Calculated properties

yttrium-doped Hf₀.₅Zr₀.₅O₂ in the polar Pca2_1 phase, Y on 12.5% of cation sites with compensating V_O on 3.12% of O sites ((001) layer, -2% biaxial strain, one quasi-random Hf₁₄Zr₁₄Y₄O₆₂ structure, lowest polarization-inversion path found with no constraint on the path, 32 formula units) was studied in PBEsol (remark: not checked against measurements), where its switching barrier equals 47.2 meV per formula unit. polar orthorhombic Hf₀.₅Zr₀.₅O₂ (space group 29) with a cation-site Ti fraction of 12.5% ((111) thin film, in-plane biaxial strain -2%, one Hf₁₄Zr₁₄Ti₄O₆₄ quasirandom supercell, homogeneous ferroelectric switching with the path passing through the tetragonal polymorph) was studied in r²SCAN+rVV10 (remark: not checked against measurements; the tetragonal structure is distorted), where its switching barrier equals 40.8 meV per formula unit, its energy of the reversed state relative to the start, with the dopants left in place equals -0.7 meV per formula unit, its spontaneous polarization (half the charge switched along c) equals 59.1 μC/cm² and its spontaneous polarization (normal to the film) equals 35.2 μC/cm². polar orthorhombic (Pca21) ZrO2 with Al on 3.12% of the cation sites and V on 3.12% of the cation sites (stress-free, one quasi-random Zr30AlVO64 cell, uniform polarization reversal with oxygen crossing the cation planes, through Pbcm) was studied in LDA (remark: not checked against measurements), where its switching barrier equals 119.1 meV per formula unit, its energy of the reversed state relative to the start, with the dopants left in place equals -1.9 meV per formula unit and its spontaneous polarization (half the charge switched along c) equals 73.0 μC/cm². wurtzite ZnO with Na on 16.7% of the cation sites and In on 16.7% of the cation sites (stress-free, one quasi-random Zn32Na8In8O48 cell, uniform polarization reversal through the layered hexagonal structure) was studied in PBEsol (remark: not checked against measurements), where its switching barrier equals 45.2 meV per formula unit and its energy of the reversed state relative to the start, with the dopants left in place equals -4.8 meV per formula unit. Within LDA, lanthanum-doped HfO₂ in the polar Pca2_1 phase, La on 6.25% of cation sites with compensating V_O on 1.56% of O sites ((111) epitaxial film, biaxial strain of -1%, alloy modelled by one Hf₃₀La₂O₆₃ SQS, spatially uniform switching by oxygen transit through the metal planes, via Pbcm) (remark: not checked against measurements) is found to have a switching barrier of 146.0 meV per formula unit, an energy of the reversed state relative to the start, with the dopants left in place of 7.9 meV per formula unit and a spontaneous polarization (half the charge switched along c) of 65.2 μC/cm². europium-doped Hf₀.₅Zr₀.₅O₂ in the polar Pca2_1 phase, Eu on 12.5% of cation sites with compensating V_O on 3.12% of O sites (zero stress, one Hf₁₄Zr₁₄Eu₄O₆₂ SQS supercell, coherent switching, oxygen moving across the cation planes, Pbcm pathway) was studied in PBEsol (remark: not checked against measurements), where its switching barrier equals 160.6 meV per formula unit, its energy of the reversed state relative to the start, with the dopants left in place equals 25.1 meV per formula unit and its spontaneous polarization (half the charge switched along c) equals 69.7 μC/cm². wurtzite ZnO with Li on 25% of the cation sites and Al on 25% of the cation sites (stress-free, one quasi-random Zn24Li12Al12O48 cell, uniform polarization reversal through the layered hexagonal structure) was studied in r2SCAN (remark: not checked against measurements), where its switching barrier equals 68.3 meV per formula unit, its energy of the reversed state relative to the start, with the dopants left in place equals 1.3 meV per formula unit and its spontaneous polarization (half the charge switched along c) equals 85.4 μC/cm². polar orthorhombic (Pca21) Hf0.5Zr0.5O2 with Sc on 3.12% of the cation sites and P on 3.12% of the cation sites (stress-free, one quasi-random Hf15Zr15ScPO64 cell, uniform polarization reversal through the tetragonal structure) was studied in LDA (remark: not checked against measurements; the tetragonal structure is distorted), where its switching barrier equals 47.9 meV per formula unit, its energy of the reversed state relative to the start, with the dopants left in place equals 0.4 meV per formula unit and its spontaneous polarization (half the charge switched along c) equals 51.0 μC/cm².